β-gallium sesquioxide (C2/m), Ca_{Ga}, Ga site with 6 O ligands, mean bond length 2.00 Å, net spin moment 2 μB when the charge is +1 and 1 μB when it is 0, metastable geometry at charge 0 by HSE06 (remark: such energies were too low in their lab check) -> E_em for electron capture at q = +1 (vertical, if radiative) 2.52 eV
chlorinated α-Al2O3(0001), with 5.1 terminal Cl and 5.1 bridging OH per nm², reaction O-H* + ZrCp(NMe2)3 → O-Zr(C5H5)(NMe2)2* + HNMe2 (first ligand exchange), 1.37 nm² cell by HSE06-D3(BJ)//r2SCAN+rVV10 (remark: r2SCAN+rVV10 missed its lab check on barriers; a higher saddle may lie on the way; a lower path may exist; the saddle covers only a later part of the step) -> E_a from an intermediate 4.63 eV, transition-state energy relative to the separated reactants 1.81 eV
amorphous In-Zn mixed oxide with a molar In-to-Zn ratio of 1:3, Zn atom (bonded to 4 O; 3.55 Å from the defect) at an O vacancy holding one H (charge +1; as H on metal; the missing O was bonded to 2 In and 2 Zn; nearest metals Zn at 1.9 Å, Zn at 2.2 Å, In at 2.4 Å, In at 2.4 Å and Zn at 3.1 Å) by r2SCAN (remark: such values missed their lab check; a learned potential made the glass) -> ⁶⁷Zn NQCC (C_Q) 12.1 MHz, asymmetry η_Q of the quadrupole coupling tensor 0.77
interstitial carbon close to the interface of nitridated SiO₂ on the polar faces of 4H-SiC, 5.9 Å into the 4H-SiC from interface 1, the Si face, (0001), of 4H-SiC against nitrided SiO2, bonded to 1 C + 2 Si at charge +2, bonded to 1 C + 3 Si at charge -2 by HISS (remark: one site in one model; the same calculation in HSE06 missed its lab check) -> effective Hubbard correlation energy U of the defect at charge +1 0.72 eV
TS2 for Ge–O bond cleavage in Ge(OH)₃-OGe(OH)₃ (GeO₂ cluster model) by aqueous OH⁻, 4 further explicit waters, etchant at 1 mol/L, associative path; at this point: Ge-O breaks by ωB97M-V/SMD//B3LYP-D4 -> Wiberg bond order between the central Ge and the leaving O 0.17, central Ge atomic charge (IAO) 1.73 e, charge of the departing O atom in the intrinsic atomic orbital basis -1.00 e
amorphous In-Ga-Zn oxide (In:Ga:Zn = 2:3:1), O atom (bonded to 2 In and 1 Ga; 3.42 Å from the defect) at interstitial H (charge -1; as a hydroxyl; nearest metals Ga at 2.4 Å, Ga at 2.8 Å, Zn at 2.8 Å, In at 2.9 Å and In at 3.1 Å) by HSE06 on r2SCAN geometries (remark: such values missed their lab check; a learned potential made the glass; it may ionize in a larger cell; metals trap two of the electrons, and in HSE06 such forms are almost never as stable as charge +1; includes a lasting rearrangement of the glass) -> electric quadrupole coupling constant C_Q of the O-17 nucleus 5.20 MHz
amorphous In-Zn mixed oxide with a molar In-to-Zn ratio of 1:2, O atom (of a hydroxyl; neighbours Zn at 1.92 Å (which has 4 O), Zn at 2.02 Å (4 O), In at 2.34 Å (6 O); H at 1.031 Å; 1.03 Å from the defect) at interstitial H (charge +1; as a hydroxyl; nearest metals Zn at 2.3 Å, Zn at 2.4 Å, Zn at 2.5 Å, In at 2.6 Å and Zn at 2.7 Å) by HSE06 on r2SCAN geometries (remark: such values missed their lab check; a learned potential made the glass; includes a lasting rearrangement of the glass) -> electric quadrupole coupling constant C_Q of the O-17 nucleus -2.26 MHz, asymmetry η_Q of the quadrupole coupling tensor 0.65
elementary step Ru(CH₃CH(CH₂)CH₃)Cl(CO)₃* + H* → RuCl(CO)₃* + CH₃CH(CH₃)CH₃* over RuAl(110) with mixed Al/Ru termination by r2SCAN+rVV10//rev-vdW-DF2 (remark: this method puts whole depositions too far uphill; a ligand is bound by another atom than usual; the slab's lower magnetic state isn't used) -> surface reaction energy ΔE, each adsorbate in its own cell -0.08 eV
amorphous Ga-Zn mixed oxide with a molar Ga-to-Zn ratio of 5:1, O atom (bonded to 3 Ga and 1 Zn at 1.87 to 2.18 Å), no defects, quench #5 by r2SCAN (remark: such values missed their lab check; a learned potential made the glass) -> electric quadrupole coupling constant C_Q of the O-17 nucleus -2.86 MHz, asymmetry η_Q of the quadrupole coupling tensor 0.83
diamond cubic elemental silicon, Liᵢ–Au_{Si}, spin magnetic moments of 3 and 2 μB in charge states +1 and 0, respectively by DD-r2SCAN (remark: the spin is unsure; such values missed their lab check) -> 0 K emission peak width (FWHM) for capture of a CBM electron by the +1 charge state 0.11 eV, full width at half maximum of the emission band at 0 K for hole capture at charge 0 0.11 eV
the aqueous equilibrium [Pb(C5H7O2)(H2O)3]⁺ ⇌ [Pb(C5H7O2)(OH)] + 2 H2O + H⁺, ligand, in any protonation state: acetylacetonate by PBE0-D3(BJ)/SMD//B3LYP-D4 with 12 explicit outer waters (remark: the same calculation in ωB97M-V/SMD missed its lab check; the method's mean absolute error on like measurements is 2.2 log units) -> acid dissociation constant (pKa) at 25 °C 7.4
CHOH adsorbed on Al/Cu-terminated θ-CuAl2(101) by rev-vdW-DF2 -> closest C(ads)–Al(surf) contact 1.97 Å, closest C(ads)–Cu(surf) contact 2.01 Å, closest O(ads)–Al(surf) contact 1.94 Å, carbon–hydrogen bond length in the adsorbate 1.10 Å, carbon–oxygen bond length in the adsorbate 1.51 Å, oxygen–hydrogen bond length in the adsorbate 0.98 Å
ferroelectric Pca2_1 Hf₀.₅Zr₀.₅O₂(001) film sandwiched between Ta-terminated TaN(111) electrodes under short-circuit conditions, single-domain ordered alloy with 8 cation layers, abrupt contacts to rock-salt TaN strained to the film's lattice, zero of polarization at cubic fluorite, polarized toward the top contact, where 1/2 F is added per outermost cation by RPBE on r2SCAN+rVV10 geometries (remark: the same calculation in HSE06 missed its lab check; an electrode reconstructed) -> Schottky barrier for electrons Φ_Bn (P away from the contact) 0.88 eV, n-type Schottky barrier with polarisation pointing towards the interface 0.73 eV, p-type Schottky barrier with polarisation pointing away from the interface 3.29 eV, p-type SBH (polarization into the interface) 3.43 eV
protolytic elimination of HCl from SiCl(OH)₃ + H₂O to form Si(OH)₄ in the gas phase by transition-state theory with Eckart tunneling on PBE0-D3(BJ)//ωB97X-D3(BJ) (remark: the same calculation in ωB97M-V missed its lab check on rates; part of the path wasn't followed, so the barrier may be higher) -> log10 of the high-pressure-limit rate constant (cm³ molecule⁻¹ s⁻¹) at 100 °C -21.6, log10 of the high-pressure-limit rate constant (cm³ molecule⁻¹ s⁻¹) at 200 °C -20.0, log10 of the high-pressure-limit rate constant (cm³ molecule⁻¹ s⁻¹) at 300 °C -19.0, log10 of the high-pressure-limit rate constant (cm³ molecule⁻¹ s⁻¹) at 400 °C -18.2
vanadium diphosphide (C2/m), r2SCAN-relaxed structure, b < c < a by LAK + Boltzmann transport with a constant relaxation time (remark: the same calculation in r2SCAN missed its lab check on Hall coefficients for a constant mean free path; a component's sign depends on the scattering that is assumed) -> low-field ordinary Hall constant at 295 K, averaged over field directions (positive if hole-like) -62.0 ×10⁻¹⁰ m³/C
indium monophosphide (P6₃mc), hexagonal wurtzite, tensile loading parallel to [101̄0], cell otherwise free to deform by r2SCAN -> interatomic distance of the most elongated In-P neighbor pair at 12.5% strain in tension 2.729 Å, interatomic distance of the most elongated In-P neighbor pair at 15% strain in tension 2.784 Å, interatomic distance of the most elongated In-P neighbor pair at 17.5% strain in tension 2.850 Å, interatomic distance of the most elongated In-P neighbor pair at 18.4% strain in tension 2.884 Å, interatomic distance of the most elongated In-P neighbor pair at 20% strain in tension 2.953 Å, interatomic distance of the most elongated In-P neighbor pair at 22.5% strain in tension 3.118 Å